Computed values

compound; symmetry; theory; remark; result
cubic Ga₈As₇N; F-43m; r2SCAN; -; "average partial charge on gallium by Bader partitioning 0.86 e; average partial charge on arsenic by Bader partitioning -0.77 e; average partial charge on nitrogen by Bader partitioning -1.44 e"
rhombohedral RbYS₂; R-3m; r2SCAN+rVV10; -; bulk modulus B 49 GPa
tetragonal Mn₂Pd₉Te; P4/mmm; r2SCAN; -; "stiffness matrix element C11 202 GPa; stiffness matrix element C12 138 GPa; stiffness matrix element C13 134 GPa; stiffness matrix element C33 188 GPa; stiffness matrix element C44 56.7 GPa; stiffness matrix element C66 68.4 GPa"
tetragonal Ba₈AuBi₅; I-4; r2SCAN+rVV10; -; "in-plane electron effective mass m*ab 13 m_0; electron effective mass me* along the c direction 0.49 m_0"
orthorhombic K₂NbO₂F₃; Pnma; r2SCAN; -; "n-type DOS effective mass 8.0 m_0; NC (300 K) 5.6e+20 per cm³; E_CB2 − E_CB1 0.00 eV; hole mass 12 m_0; hole DOS effective mass 15 m_0; effective valence band density of states (300 K) 1.5e+21 per cm³"
triclinic V₂Cr₁₃; P-1; r2SCAN; -; "orbital-resolved DOS at EF for V 3d (eV⁻¹ per V atom) 1.28; orbital-resolved DOS at EF for Cr 3d (eV⁻¹ per Cr atom) 0.26"
triclinic AgRuBrCl₆; P1; r2SCAN+rVV10; -; "effective valence band density of states (300 K) 4.8e+20 per cm³; separation of the two highest valence bands in the VBM spin channel 0.11 eV; E_VBM − E_VBM(opposite spin) 0.14 eV"
tetragonal Fe₃Co; P4/mmm; r2SCAN; -; "resistivity–mean free path product along the worst axis 11.1 ×10⁻¹⁶ Ω m²; current spin polarisation P 66 %"
monoclinic Sr₆AsP₃; P2₁/c; r2SCAN+rVV10; -; "average atomic basin volume of strontium from Bader analysis 22.9 Å3; average atomic basin volume of arsenic from Bader analysis 49.3 Å3; average atomic basin volume of phosphorus from Bader analysis 49.6 Å3"
triclinic V₇Sb₃O₂₄; P1; r2SCAN+U; -; "nearest-neighbour V–O distance 1.64 angstrom; nearest-neighbour Sb–O distance 1.95 angstrom"
monoclinic Mg₃PdGa₃; C2/m; r2SCAN; -; "nearest-neighbour Pd–Ga distance 2.56 angstrom; dNN(Ga–Ga) 2.60 angstrom; nearest-neighbour Mg–Ga distance 2.71 angstrom; nearest-neighbour Mg–Pd distance 2.76 angstrom"
cubic LiPtCd₂; Fm-3m; r2SCAN; -; "intensity reflection coefficient at 450 nm 52 %; intensity reflection coefficient at 550 nm 75 %; intensity reflection coefficient at 633 nm 84 %; intensity reflection coefficient at 650 nm 85 %"
monoclinic Ba₃Pt₄Ga₂; C2/m; r2SCAN; -; "imaginary part of the dielectric constant due to interband transitions at 3 eV 10; imaginary part of the dielectric constant due to interband transitions at 5 eV 5.3"
MgZnTe2; I-42d; r2SCAN+rVV10; -; "average partial charge on magnesium by Bader partitioning 1.60 e; average partial charge on zinc by Bader partitioning 0.62 e; average partial charge on tellurium by Bader partitioning -1.11 e"
Ac3Nb2N5S2; I4/mmm; HSE06; -; calculated bandgap 0.68 eV
monoclinic In₇Ga₂Bi₂; C2/m; r2SCAN; elastically unstable; mass density 7.78 g/cm³